crystal	space group	system	experimental value	functional	remark	result
Tl2Pt2O7	#227	-	-	hybrid DFT (HSE06)	-	computed widest gap in the density of states around EF 1.933 eV; computed electronic gap between occupied and empty levels 1.933 eV
La5RuTe4	-	thin (001)-oriented layer, film thickness ~10 Å, plane indexed on the ordered lattice, Ir replacing the outermost Ru atoms	-	hybrid DFT (HSE06)	-	WF 3.14 eV
Co4Ni3	Immm	(110) surface, 8.0 Å film	-	DFT-PBEsol	-	average nearest-neighbor distance 2.387 angstrom; vertical distance between the film's topmost and bottommost nuclei 5.953 angstrom; separation of the closest pair of atoms 2.360 angstrom
Sc4CoNi3	#123	(1 1 0)-oriented surface, film thickness 6.6 Å	-	DFT-PBEsol	-	surface energy σ 1.60 J m⁻²
CuTiGe	#186	-	-	r2SCAN+SOC	-	mean density of states in a window of roughly ±0.2 eV centred on EF 0.429 states/eV per atom
BaPb4Se5	Immm	(010) surface, 9.3 Å film	-	DFT (r2SCAN)	-	EA 3.16 eV
Ca2Nb2O7 (calcium pyroniobate)	#12	-	Ca2Nb2O7 (phase not stated): band gap = 4.3 eV (powder)	hybrid DFT (HSE06)	-	computed widest gap in the density of states around EF 5.708 eV; computed electronic gap between occupied and empty levels 5.708 eV
SmCuSb2	#129	-	-	PBEsol+SOC	-	mean density of states in a window of roughly ±0.2 eV centred on EF 2.402 states/eV per atom; maximum local spin moment 5.319 μ_B; maximum absolute local orbital moment 1.905 μ_B
InGa2Sb3	Cmc21	(110) surface, 8.6 Å film	-	HISS	-	ionisation energy 5.25 eV
AsTe2	#4	Bi-for-Te substitution (site 2 of 4), 1/24 substitution	-	rev-vdW-DF2	-	computed electronic gap between occupied and empty levels 0.000 eV
Mg2Zn3SSe4	#44	-	-	PET-OMat-S (machine-learned potential)	-	lowest optical-branch frequency at the BZ center (negative for an imaginary mode) 51.17 cm^-1
Rb2NaRhCl6	#164	(10-10)-oriented surface, film thickness 6.0 Å	-	hybrid DFT (HSE06)	-	computed lowest direct bandgap 3.664 eV
GdPt2Si2	#129	(1 0 0)-oriented surface, film thickness 8.3 Å	-	HSEsol	-	magnetization M 1.41 μB per atom
SnGe3Si10	R3m	C substituting for Si (site 7 of 10), 1 in 30	-	r2SCAN+SOC	doubtful: it includes the strain energy of another functional's geometry	substitutional energy 1.73 eV
BaSr3Au4Sn2	#5	-	-	DFT (LDA)	doubtful: it includes the strain energy of another functional's geometry	energy relative to the composition-weighted average of Ba2Au2Sn and Sr2Au2Sn in their Immm forms 6.918 meV per atom
Hf4Cu4Ge2Si2Bi3Sb	#42	-	-	r2SCAN+SOC	-	mean density of states in a window of roughly ±0.4 eV centred on EF 0.234 states/eV per atom
Hg2SeTe	#122	(1 1 0)-oriented surface, film thickness 6.7 Å	-	WC	doubtful: it includes the strain energy of another functional's geometry	surface energy σ 0.26 J m⁻²
HgHI	P1	-	-	rMGGAC	doubtful	harmonic mean of the directional hole effective masses 3.320 m_e
Hf2CoN2	#139	(0 0 1)-oriented surface, film thickness 11.6 Å	-	DFT (LDA)	-	WF 3.18 eV
V3Cr5	Cmmm	neutral V-on-Cr antisite (site 3 of 3), 32-atom cell, V-rich	-	DFT (r2SCAN)	-	E_form 0.04 eV
Bi2Sb2Se3Te3	C2/m	neutral Te-on-Bi antisite, 30-atom cell, from the pure elements	-	rVV10	-	E_form 1.34 eV
SrCu2O2	I41/amd	In substituting for Sr, 1 in 6	undoped SrCu2O2 (I41/amd): band gap = 3.3 eV (298 K)	DFT-PBEsol	-	computed widest gap in the density of states around EF 1.544 eV; computed electronic gap between occupied and empty levels 0.000 eV
La4Al3GaO12	#2	-	-	AM05	doubtful: it includes the strain energy of another functional's geometry	energy relative to the composition-weighted average of LaGaO3 and LaAlO3 in their Pnma forms 4.883 meV per atom
La3CoBi	#166	In-for-Bi substitution, 1/7 substitution	-	PET-OMat-S (machine-learned potential)	-	substitutional energy 0.89 eV